Computed values

r²SCAN run on orthorhombic titanium disilicide (TiSi₂) (Fddd, No. 70), free-standing (010) slab, 1.24 nm thick,, shortest axis: a, longest axis: c, atomic layers: 18, termination: Si on both faces (cut 0.72 Å above the next Ti layer), top-face adsorbate: ordered H, coverage: 4.9 atoms/nm² finished: relaxed interlayer distance between layers 1 and 2 from the top = 0.655 angstrom, relaxed interlayer distance between layers 2 and 3 from the top = 0.711 angstrom, relaxed interlayer distance between layers 3 and 4 from the top = 0.532 angstrom
r²SCAN run on tetragonal niobium phosphide (NbP) (I4₁md, No. 109), free-standing (100) slab, 0.67 nm thick,, 4 atomic planes, ordered array of 2.6 O adatoms per nm² on the upper surface (remark: magnetic here, unlike the bulk, perhaps spuriously) finished: relaxed interlayer distance between layers 1 and 2 from the top = 1.591 angstrom, relaxed interlayer distance between layers 2 and 3 from the top = 1.744 angstrom, relaxed interlayer distance between layers 3 and 4 from the top = 1.545 angstrom
r²SCAN run on cubic copper (Cu) (Fm3̄m, No. 225), free-standing (100) slab, 1.07 nm thick,, 6 atomic planes, ordered array of 7.8 Cl adatoms per nm² on the upper surface finished: relaxed interlayer distance between layers 1 and 2 from the top = 1.799 angstrom, relaxed interlayer distance between layers 2 and 3 from the top = 1.803 angstrom, relaxed interlayer distance between layers 3 and 4 from the top = 1.790 angstrom
r²SCAN run on tetragonal copper dialuminide (CuAl₂) (I4/mcm, No. 140), free-standing (110) slab, 3.11 nm thick,, 29 atomic layers, Al termination on both faces, as-cut d_12 = 1.35 Å to the subsurface Al layer, ordered N overlayer on the top face, coverage 4.9 atoms nm⁻² finished: relaxed interlayer distance between layers 1 and 2 from the top = 1.257 angstrom, relaxed interlayer distance between layers 2 and 3 from the top = 0.980 angstrom, relaxed interlayer distance between layers 3 and 4 from the top = 0.819 angstrom